Simulation summary

Within RPBE, Ta(110) covered by one pseudomorphic Mo monolayer (remark: the added element's arrangement is assumed) is found to have an electron work function of 4.25 eV. The (2 2 -1) surface of WSi2 (C11b structure, unreconstructed, vicinal to (110), lowest-energy edge termination in PBEsol at midway chemical potentials, whose least coordinated atom is Si with 5 neighbours, with 1 more Si atom per period than the crystal and its terraces would have) was studied in r2SCAN+rVV10 on rescaled PBEsol geometries (remark: not checked against measurements), where its electron work function equals 4.35 eV.